Calculations on the gas-phase ligand exchange Pt(CH3)2(CO)2 + BH3 → PtH(CH3)(CO)2 + BH2CH3 with PBE0-D3(BJ)//ωB97X-D3(BJ) (remark: not checked against measurements) yield an activation enthalpy at 298 K (from separated reactants, singlet path) of -6.9 kJ/mol.

With CCSD(T)//PBE0-D3(BJ), we obtain for the gas-phase reaction PH2Et → PH3 + C2H4 (remark: not checked against measurements) an activation enthalpy at 298 K (one step) of 291.0 kJ/mol.

Calculations on the gas-phase reaction B(OtBu)3 + HF → BF(OtBu)2 + tBuOH with PBE0-D3(BJ) (remark: not checked against measurements; the barrier from the reactants' complex may be much higher) yield an activation enthalpy at 298 K (one step, from separated reactants) of 64.0 kJ/mol and an activation entropy at 298 K and 1 bar (one step, from separated reactants) of -140 J/(mol K).

With CCSD(T)//ωB97X-D3(BJ), we obtain for gas-phase ligand exchange between CuCl and SiH(CH₃)₃ to form CuH and SiCl(CH₃)₃ (remark: not checked against measurements; the saddle lies below the separated products; its basis overbinds saddles with such heavy atoms, so the barrier is probably too low) an activation enthalpy at 298 K (from separated reactants, singlet path) of -20.6 kJ/mol.

Calculations on the gas-phase reaction Ti(NEtMe)4 + H2O → Ti(NEtMe)3(OH) + HNEtMe with ωB97M(2)//PBE0-D3(BJ) (remark: not checked against measurements; the barrier from the reactants' complex may be much higher) yield an activation enthalpy at 298 K (one step, from separated reactants) of 2.0 kJ/mol.

Calculations on the gas-phase reaction Zr(NMe2)4 + H2O → Zr(NMe2)3(OH) + HNMe2 with ωB97M-V//PBE0-D3(BJ) (remark: not checked against measurements; the reactants first form a complex; the barrier from the reactants' complex may be much higher) yield an activation enthalpy at 298 K (one step, from separated reactants) of -29.7 kJ/mol, a Gibbs energy of activation at 298 K and 1 bar (one step, from separated reactants) of 18 kJ/mol, a Gibbs energy of activation at 500 K and 1 bar (one step, from separated reactants) of 49 kJ/mol and a Gibbs energy of activation at 700 K and 1 bar (one step, from separated reactants) of 80 kJ/mol.

With r2SCAN-D4//PBE0-D3(BJ), we obtain for the gas-phase reaction SiCl2(CH3)2 → SiCl(CH2)(CH3) + HCl (remark: the same calculation in ωB97M-V missed its lab check on main-group barriers; the saddle lies below the separated products) an activation enthalpy at 298 K (one step) of 306.5 kJ/mol.

With CCSD(T)//ωB97X-D3(BJ), we obtain for the gas-phase addition of H₂ to WOF₄ to form WH(OH)F₄ (remark: not checked against measurements; its basis overbinds saddles with such heavy atoms, so the barrier is probably too low) an activation enthalpy at 298 K (from separated reactants, singlet path) of 203.6 kJ/mol.

Calculations on gas-phase ligand exchange between WCl₆ and Si₂H₆ to form WHCl₅ and SiH₃SiH₂Cl with ωB97M-V//ωB97X-D3(BJ) (remark: not checked against measurements; part of the path wasn't followed, so the barrier may be higher) yield an activation enthalpy at 298 K (from separated reactants, singlet path) of 74.9 kJ/mol.

Calculations on the gas-phase reaction SrCp2 + H2O → SrCp(OH) + CpH with r2SCAN-D4//PBE0-D3(BJ) (remark: not checked against measurements; the saddle lies below the separated products; the barrier from the reactants' complex may be much higher) yield an activation enthalpy at 298 K (one step, from separated reactants) of -2.3 kJ/mol.

With PBE0-D3(BJ)//ωB97X-D3(BJ), we obtain for the gas-phase reaction MoF6 + cyclo[CH2SiH2CH2SiH2] → Mo(CH2SiH2CH2SiH2F)F5 (second reactant: a molecular model of a carbosilane ring of two Si; surface modeled: a low-k organosilicate) (remark: not checked against measurements) an activation enthalpy at 298 K (from separated reactants, singlet path) of 125.8 kJ/mol.

Calculations on the gas-phase reaction AlH2(NiPr2) → AlH + HNiPr2 with ωB97M-V//PBE0-D3(BJ) (remark: not checked against measurements; the program warned about an electronic state) yield an activation enthalpy at 298 K (one step) of 278.0 kJ/mol, a Gibbs energy of activation at 298 K and 1 bar (one step) of 278 kJ/mol, a Gibbs energy of activation at 500 K and 1 bar (one step) of 278 kJ/mol and a Gibbs energy of activation at 700 K and 1 bar (one step) of 279 kJ/mol.